[HSEsol] AuAgSb (space group F-43m): theoretical band gap = 0.00 eV
[r²SCAN] Sc2Pt2Ga (space group Immm), Ge at the Ga position, 1 in 6: substitution energy = 0.29 eV
[LDA] elpasolite Rb2NaCrF6(110) surface, 11.9 Å film: largest spin moment on one atom = 2.955 μB
[SG4] Hf4NiGe4 (space group C2/m), vanadium at the Hf position (14-fold site), 1 in 12 (remark: doubtful: it includes the strain energy of another functional's geometry): substitution energy = 1.51 eV
[r²SCAN] Hf4AlGe7 (space group C2): lattice constant a = 5.339 Å, lattice constant b = 5.338 Å, lattice constant c = 15.11 Å
[PBEsol] Sc5RhPd4 (space group P4/mmm), neutral Sc-on-Pd antisite (14-fold site), 40-atom cell, from the pure elements (remark: doubtful: a label or description may not fit the structure that was computed): formation energy = 2.51 eV
[rVV10] silicon disulfide (SiS2) (space group P2_1/c), Ga at the Si position, 1 in 12: net spin moment of the cell = 0.905 μB, largest spin moment on one atom = 0.100 μB
[MS-B86bl] Hf2Ni4ZnGa, slab model of the (10-10) surface, about 10 Å thick: density of states within about 0.2 eV of the Fermi level = 0.563 states/eV per atom
[HSE06] In2Ga3N5 (space group Imm2), neutral Ga vacancy defect (site 2 of 2), 30-atom cell: mean outward shift of the defect site's first shell of neighbours = 0.272 Å, largest shift of a host atom = 0.352 Å
[PBEsol+D3] Rb2InBiCl6 (space group R3) (remark: doubtful: it includes the strain energy of another functional's geometry): formation energy = -1.49 eV/atom
[HSE06] zirconium germanate (ZrGeO4) (space group I4_1/a): lattice constant a = 4.862 Å, lattice constant c = 10.55 Å [measured: a = 4.87, c = 10.57 Å (scheelite type)]
[HSE03] InGaAl3P5(11-20) surface (space group R3m), 5.9 Å film: electron affinity = 4.84 eV